Calculated properties

r2SCAN + spin-orbit coupling predicts that NaYTe4O10 [P42/nbc] has a hole-band spin splitting of 0.00 meV, a VB spin-splitting coefficient α of 0.00 eV Å, a spin splitting Δ_CB of 0.00 meV and a coefficient α of the linear-in-k spin splitting in the conduction band of 0.00 eV Å.
r2SCAN + spin-orbit coupling predicts that TlPbBiS3 (thallium lead bismuth sulfide) [P21/m, #11] has a hole-band spin splitting of 0.00 meV, a VB spin-splitting coefficient α of 0.00 eV Å, a spin splitting Δ_CB of 0.00 meV and a coefficient α of the linear-in-k spin splitting in the conduction band of 0.00 eV Å.
r2SCAN + spin-orbit coupling gives Ca2NAt [R-3m, #166] a hole-band spin splitting of 0.00 meV, a VB spin-splitting coefficient α of 0.00 eV Å, a spin splitting Δ_CB of 0.00 meV and a coefficient α of the linear-in-k spin splitting in the conduction band of 0.00 eV Å.
r2SCAN + spin-orbit coupling predicts that NaHgAuS2 (sodium mercury gold sulfide) [Pccm, #49] has a hole-band spin splitting of 0.00 meV, a VB spin-splitting coefficient α of 0.00 eV Å, a spin splitting Δ_CB of 0.00 meV and a coefficient α of the linear-in-k spin splitting in the conduction band of 0.00 eV Å.
r2SCAN + spin-orbit coupling predicts that Ac2Ti2O5S2 [I4/mmm] has a hole-band spin splitting of 0.00 meV, a VB spin-splitting coefficient α of 0.00 eV Å, a spin splitting Δ_CB of 0.00 meV and a coefficient α of the linear-in-k spin splitting in the conduction band of 0.00 eV Å.
r2SCAN + spin-orbit coupling gives C39H31NO4S [P1] a hole-band spin splitting of 0.00 meV and a spin splitting Δ_CB of 0.00 meV.
r2SCAN + spin-orbit coupling predicts that C15H8BrCl2FO [Pc] has a hole-band spin splitting of 2 meV and a spin splitting Δ_CB of 1 meV.
r2SCAN + spin-orbit coupling predicts that Na2Pd3O7 (sodium palladium oxide) [P-1, #2] has a hole-band spin splitting of 0.00 meV, a VB spin-splitting coefficient α of 0.00 eV Å, a spin splitting Δ_CB of 0.00 meV and a coefficient α of the linear-in-k spin splitting in the conduction band of 0.00 eV Å.